First-principles data

HfZrVN3 (P63mc)
functional: DFT (PBEsol)
phonon-limited resistivity at 300 K: 46.1 μΩ cm